DFT results

Q: What does PBE0-D3(BJ)/SMD//B3LYP-D4 give for the aqueous oxidation of the Ge-Si bond of Ge(OH)2-Si on an edge of a ten-atom cage cut from silicon and capped with H, as on a (100) face, with Si elsewhere (a cluster model of SiGe) by HO2⁻ (3 further explicit waters, etchant at 1 mol/L, multistep oxidation) (remark: this method missed its lab check)?
A: The ΔG of the reactant complex vs. separated reactants (25 °C) is -4.5 kJ/mol, the Gibbs free energy of the first transition state (Si-O bond formation) relative to the separated reactants at 25 °C is 27.6 kJ/mol, the Gibbs energy change on forming the intermediate (bond not yet broken) from the isolated reactants at 25 °C is -3.4 kJ/mol, the Gibbs energy of the second transition state relative to the separated reactants (Ge-O forms, Ge-Si breaks and O-O breaks, 25 °C) is 20.4 kJ/mol and the relative Gibbs energy of the post-reaction complex (25 °C, separated reactants as zero) is -407.3 kJ/mol.